Crystal  Symmetry  Theory  M_tot (noncollinear) [μB per formula unit]
MnPdAs  P-62m, no. 189  r2SCAN, by a search for non-collinear orders  4.07